DFT results

Si(111) terminated with one H per outermost Si atom, etch step (*Si)SiCl3 + Cl2(g) → *SiCl + SiCl4(g) (Cl2 breaking the last Si-Si back bond), cell area 1.15 nm²
functional: r2SCAN+rVV10
zero-point correction to the activation barrier from the adsorbed state: -0.02 eV
ZPE correction to E$_{TS}$ (referenced to separated reactants): 0.00 eV
ZPE correction to the adsorption energy before reaction: 0.02 eV
ZPE correction to the reaction energy (separated reactants → separated products): 0.03 eV

otherwise H-terminated Si(001)-(2×1), reaction BH3(g) → BH2* + H* (dissociative adsorption; BH2 goes to the Ge atom and H to the Si atom) at the two atoms of one dimer (bare Si and bare Ge), surface supercell of 2.36 nm²
functional: r2SCAN+rVV10
zero-point energy correction to the activation energy from the adsorbed state: -0.05 eV
zero-point vibrational energy (ZPVE) correction to the TS energy, relative to the separated reactants: 0.06 eV
ZPE correction to the adsorption energy of the unreacted adsorbed state: 0.11 eV

clean α-Al$_2$O$_3$(0001) surface, etch step Br2(g) → Br (on 1 Al) + Br (on 1 O) (Br2 breaking its Br-Br bond), in-plane cell area of 1.37 nm²
functional: r2SCAN+rVV10
ZPE correction to the activation energy from the adsorbed state: 0.00 eV
zero-point vibrational energy (ZPVE) contribution to the transition state energy relative to isolated reactants: 0.01 eV
zero-point energy correction to the adsorption energy prior to reaction: 0.01 eV
change in zero-point energy from the separated reactants to the product: 0.02 eV

α-quartz SiO2(0001) with 9.7 geminal silanols per nm², etch step (*O)2SiF2 + HF(g) → (*O)SiF3 + *OH (HF breaking the Si-O back bond, with a neighbouring group of the surface as the proton's relay), 1.44 nm² cell
functional: r2SCAN+rVV10
remark: the saddle covers only a later part of the step
zero-point correction to the activation barrier from the adsorbed state: -0.01 eV
ZPE correction to E$_{TS}$ (referenced to separated reactants): 0.08 eV

H-covered (0001) face of 4H-SiC, reaction AlCH3(g) + H* → AlH(CH3)* (insertion in a surface bond) at a surface Si atom, surface supercell of 0.98 nm²
functional: r2SCAN+rVV10
zero-point energy correction to the activation energy from the adsorbed state: 0.02 eV
zero-point vibrational energy (ZPVE) correction to the TS energy, relative to the separated reactants: 0.04 eV
ZPE correction to the adsorption energy of the unreacted adsorbed state: 0.02 eV
zero-point vibrational energy (ZPVE) correction to the reaction energy of the product relative to the separated reactants: 0.04 eV

hydroxylated monoclinic HfO$_2$($\bar{1}$11) with 2.3 terminal and 2.3 bridging OH/nm², reaction O-H* + Hf(MeCp)2Me(OMe) → O-Hf(MeCp)Me(OMe)* + MeCpH (first ligand exchange), surface supercell of 1.31 nm²
functional: r2SCAN+rVV10
remark: crowded by its periodic images
zero-point energy correction to the activation energy from the adsorbed state: -0.09 eV
zero-point vibrational energy (ZPVE) correction to the TS energy, relative to the separated reactants: -0.14 eV

clean W(110), reaction SiH2Cl2 → SiH2Cl* + Cl* (dissociative adsorption), surface supercell of 1.13 nm²
functional: r2SCAN+rVV10
zero-point energy correction to the activation energy from the adsorbed state: -0.02 eV
zero-point vibrational energy (ZPVE) correction to the TS energy, relative to the separated reactants: -0.06 eV
ZPE correction to the adsorption energy of the unreacted adsorbed state: -0.04 eV
zero-point vibrational energy (ZPVE) correction to the reaction energy of the product relative to the separated reactants: -0.07 eV

otherwise bare AlAs(110), reaction AsH3(g) + CH3* → AsH2* + CH4(g) (exchange with a surface group; the molecule's H atom bonds to the surface group's C atom, and the rest of the molecule stays on the surface) at a surface Al atom, neighbouring As atom carrying H, lateral cell area 1.36 nm²
functional: r2SCAN+rVV10
zero-point energy correction to the activation energy from the adsorbed state: -0.07 eV
zero-point vibrational energy (ZPVE) correction to the TS energy, relative to the separated reactants: 0.00 eV
ZPE correction to the adsorption energy of the unreacted adsorbed state: 0.06 eV
ZPE correction to the reaction energy, separated reactants → separated products: 0.08 eV

otherwise H-covered GaN(0001) surface at +1.5% biaxial in-plane strain, reaction CH3* + H* → CH4(g) (recombinative desorption) at two neighbouring top atoms (Ga-CH3 and Ga-H), 3/4 ML H, 1.08 nm² supercell
functional: r2SCAN+rVV10
zero-point correction to the activation barrier: -0.08 eV
zero-point vibrational contribution to the energy of reaction to the separated products: 0.01 eV

clean Cu(111), reaction RuO4 → RuO3* + O* (dissociative adsorption), surface supercell of 0.88 nm²
functional: r2SCAN+rVV10
remark: a structure isn't fully relaxed; the saddle covers only a later part of the step
zero-point energy correction to the activation energy from the adsorbed state: -0.02 eV
zero-point vibrational energy (ZPVE) correction to the TS energy, relative to the separated reactants: -0.05 eV

Rh(111) with a terrace Cl density of 1.0 per nm², etch step *RhCl + *Cl → RhCl2(g) (the Rh is an adatom, and takes Cl from the terrace), cell area 0.99 nm²
functional: r2SCAN+rVV10
remark: r2SCAN+rVV10's magnetism here may be an artefact
zero-point correction to the activation barrier: -0.01 eV

(0001)-oriented β-Si$_3$N$_4$ covered by NH$_2$ and NH species at respective areal densities of 6.0 and 6.0 per nm², etch step (*N)2(*NH)Si(OCH3) + H2O(g) → (*N)2Si(OCH3)(OH)···*NH2 (H2O adding across the Si-N back bond (to *NH)), in-plane cell area of 1.50 nm²
functional: r2SCAN+rVV10
ZPE correction to the activation energy from the adsorbed state: -0.08 eV
zero-point vibrational energy (ZPVE) contribution to the transition state energy relative to isolated reactants: 0.00 eV
zero-point energy correction to the adsorption energy prior to reaction: 0.08 eV
change in zero-point energy from the separated reactants to the product: 0.16 eV

clean GaN(10-10), reaction Al (adatom) + Ga (top layer) → Al (top layer) + Ga (adatom) (an adatom's exchange into the top layer), 1.32 nm² cell
functional: r2SCAN+rVV10
zero-point correction to the activation barrier: -0.02 eV
ΔZPE of reaction: 0.02 eV

bare rutile TiO2(110), etch step *TiBr + HBr(g) → *TiBr-Br + H (on 1 O) (HBr splitting its H-Br bond; once the site has reacted with 1 HBr), 1.15 nm² cell
functional: r2SCAN+rVV10
remark: sensitive to the slab's thickness; the saddle covers only a later part of the step
zero-point correction to the activation barrier from the adsorbed state: -0.03 eV
ZPE correction to E$_{TS}$ (referenced to separated reactants): 0.03 eV

bare a-InGaZnO$_4$, etch step (*F)2(*O)2(*OH)Zn → the surface without it + ZnF2(g) (ZnF2 leaving; once the site has reacted with 2 HF), cell area 1.16 nm²
functional: r2SCAN+rVV10
remark: one patch of a glass that a learned potential made; other bonds change too; the saddle covers only part of the step
zero-point correction to the activation barrier: -0.03 eV

otherwise H-covered Si(001)-2×1, with one As atom just under the site, reaction Cl* + H* → HCl(g) (recombinative desorption) at the two atoms of one dimer (Si-Cl and Si-H), 2.36 nm² cell
functional: r2SCAN+rVV10
zero-point correction to the activation barrier: -0.12 eV

Ge(110), with one H on each top Ge atom, etch step (*Ge)(*GeH)2GeH + HBr(g) → (*Ge)(*GeH)GeHBr + *GeH2 (HBr breaking the Ge-Ge chain bond), 1.36 nm² cell
functional: r2SCAN+rVV10
ZPE correction to the activation energy from the adsorbed state: -0.04 eV
zero-point vibrational energy (ZPVE) contribution to the transition state energy relative to isolated reactants: -0.02 eV
zero-point energy correction to the adsorption energy prior to reaction: 0.02 eV
change in zero-point energy from the separated reactants to the product: 0.07 eV

Ru(0001), with a quarter layer of O in hcp hollows (2×2), etch step HF(g) → F (on 1 Ru) + H (on 1 O) (HF splitting its H-F bond, starting over Ru and O), cell area 1.01 nm²
functional: r2SCAN+rVV10
zero-point correction to the activation barrier from the adsorbed state: -0.10 eV
ZPE correction to E$_{TS}$ (referenced to separated reactants): -0.04 eV
ZPE correction to the adsorption energy before reaction: 0.06 eV
zero-point vibrational energy correction to the reaction energy, separated reactants to product: 0.07 eV

AlN(10$\bar{1}$0) with adsorbed NH$_2$ (one per top Al) and H (one per top N), reaction N-AlEt2* + H → N-AlEt* + C2H6 (ligand's removal by a hydrogen atom; following N-H* + AlEt3 → N-AlEt2* + C2H6; the grafted Al is bonded to one N and one NH2 of the surface), surface supercell of 0.93 nm²
functional: r2SCAN+rVV10
zero-point energy correction to the activation energy from the adsorbed state: 0.07 eV
zero-point vibrational energy (ZPVE) correction to the TS energy, relative to the separated reactants: 0.10 eV
ZPE correction to the adsorption energy of the unreacted adsorbed state: 0.03 eV
ZPE correction to the reaction energy, separated reactants → separated products: 0.25 eV